Simulation summary

Formula & Symmetry & System & Method & Remark & Result \\
\hline
Mg2NiZnSn2 intermetallic & R3m, rhombohedral & - & PET-OMat-S (machine-learned potential) & - & compression modulus 58 GPa \\
BaMnCoAs2 & I-4m2 & - & GGA-PBE & doubtful & lattice constant a 3.982 Å; c-axis lattice parameter 13.14 Å; crystal density 6.391 g cm⁻³; average nearest-neighbor distance ⟨dNN⟩ 2.605 Å; shortest interatomic distance 2.400 Å \\
awaruite (FeNi3) & - & (111) face, 4.1 Å film & GGA-PBE & - & average nearest-neighbor distance ⟨dNN⟩ 2.420 Å; film thickness t from the outermost nuclear positions 1.985 Å; shortest interatomic distance 2.420 Å \\
BiSbSeTe2 & C2/m & - & r²SCAN+D3(BJ) & - & avg. interlayer spacing 10.22 Å \\
MgZnTe2 (magnesium zinc telluride) & P3m1, trigonal & (11-20) face, 11.0 Å film & GGA-PBEsol & - & surface energy 0.29 J m-2 \\
orthorhombic NiGe(010) surface & Pnma, orthorhombic & 3.5 Å film & vdW-DF-cx & - & surface energy 1.62 J m-2 \\
SiGe3 & P-4m2, tetragonal & - & GGA-PBEsol & - & crystal density 4.601 g cm⁻³; average nearest-neighbor distance ⟨dNN⟩ 2.425 Å; mean nearest-neighbour (NN) distance of silicon for a coordination number of 4 2.415 Å; mean nearest-neighbour (NN) distance of germanium for a coordination number of 4 2.440 Å \\
Al4As3P & P-43m, cubic & - & GGA-PBEsol & doubtful & ε∞ (isotropic average) 9.255; static refractive index n(0) averaged over directions 3.042 \\